DFT results

| formula | symmetry | case | functional | E_vac − E_F [eV] |
|---|---|---|---|---|
| Mn3Ga2Al | Cmmm | (100) facet | r²SCAN | 4.47 |